Simulation summary

* surface reaction Al(CH3)(ads) + H(ads) → Al(ads) + CH4(ads) on Al/Co-terminated CoAl(110): r²SCAN+rVV10//rev-vdW-DF2 (remark: this method puts whole depositions too far uphill; the slab's lower magnetic state isn't used) reaction energy (each species adsorbed separately) 1.19 eV
* β-Si3N4, Pb_Si, spin magnetic moments of 1 and 0 μB in charge states -1 and -2, respectively: HISS (remark: one charge is never the lowest (negative U); it has rearranged away from the named sites; such values missed their lab check) vertical emission energy if radiative (electron capture at charge -1) 0.64 eV, vertical photoionization energy (electron release from charge -2) 4.89 eV, vertical emission energy if radiative (hole capture at charge -2) 1.73 eV, vertical photoionization energy (hole release from charge -1) 5.98 eV
* wurtzite AlN with Lu on 16.7% of the cation sites, (0001) film at 0% biaxial strain, one quasi-random Al40Lu8N48 cell, single domain: PBEsol (remark: not checked against measurements) piezoelectric constant e33 1.93 C/m², piezoelectric constant e31 -0.72 C/m², piezoelectric constant e15 -0.33 C/m², piezoelectric constant e31,f of a clamped film -1.59 C/m²
* the aqueous cleavage of the Si-O bond of Si(OH)2F-OH by HF with H3O⁺, 3 further explicit waters, etchant at 1 mol/L, its parts already together, associative path: ωB97M-V/C-PCM//B3LYP-D4 (remark: this method missed its lab check) Gibbs energy barrier at 25 °C (largest rise from the reactants or any minimum reached first) 54.8 kJ/mol, log10 of the Eyring rate per bond in s⁻¹ (25 °C, 1 mol/L of preassociated etchant) 3.2
* amorphous indium gallium zinc oxide with an atomic ratio of In:Ga:Zn = 10:1:1, O atom (bonded to 4 In; 3.14 Å from the defect) at an O vacancy (charge +2; the missing O was bonded to 4 In; nearest metals In at 2.3 Å, In at 2.4 Å, In at 2.4 Å, In at 2.8 Å and In at 3.4 Å): LAK on r²SCAN geometries (remark: such values missed their lab check; a learned potential made the glass) quadrupole coupling C_Q of ¹⁷O -1.88 MHz
* ninth transition state in the aqueous cleavage of the Si-N bond of Si(NH2)3-NHSi(OH)3 (a cluster model of silicon nitride) by water (helped by H3PO4), 3 further explicit waters, etchant at 1 mol/L, associative path; at this point: H transfer: B3LYP-D4/C-PCM Si-N distance (bond to the leaving group) 2.003 Å, magnitude of the imaginary frequency 941 cm-1
* dissociation of adsorbed COH into CO* and H* on Al-terminated Al3Ta(110): harmonic transition-state theory on RPBE//rev-vdW-DF2 log10 of the forward rate constant in s⁻¹ (200 °C) 6.0, log10 of the forward rate constant in s⁻¹ (300 °C) 7.3, log10 of the forward rate constant in s⁻¹ (400 °C) 8.2
* the gas-phase dissociative ionization e⁻ + Mn(OAc)2 → Mn(OAc)⁺ + OAc + 2 e⁻: PBE0-D3(BJ)//ωB97X-D3(BJ) (remark: not checked against measurements) thermochemical threshold energy at 0 K 11.66 eV
* arsenic replacing one cobalt atom in the outermost layer of the (110) surface of CoSi2 terminated by cobalt and silicon: rev-vdW-DF2 height of As above the clean surface's top atoms 0.45 Å, displacement of As from the lattice site 0.45 Å, distance from As to the nearest Si 2.65 Å, Bader charge of As -0.55 e, largest displacement of a host atom 0.36 Å
* gas-phase EI fragmentation CdCl2 + e⁻ → [CdCl]⁺ + Cl + 2e⁻: ωB97M-V//ωB97X-D3(BJ) (remark: not checked against measurements) thermochemical threshold energy at 0 K 12.50 eV
* MoO3 on Mo(111): detailed balance with unit sticking on optB88-vdW//rev-vdW-DF2 (remark: the same calculation in rev-vdW-DF2 missed its lab check on binding energies) log10 of the desorption rate constant in s⁻¹ (200 °C) -63.8, log10 of the desorption rate constant in s⁻¹ (300 °C) -49.5, log10 of the desorption rate constant in s⁻¹ (400 °C) -39.5
* bare monoclinic WO3(001), ordered monolayer of the sulfonic acid C4H10O3S (R-SO3H → RSO3* + H*, R = butyl, H* on a surface anion), 3.69 molecules per nm², 2 per cell: rev-vdW-DF2 (remark: protons moved, so the layer isn't quite the equation's product) number of gauche bonds in the tails 1 per cell, mean number of bonds to the surface 1 per molecule, mean bond length from the molecule's O to the surface's W 2.19 Å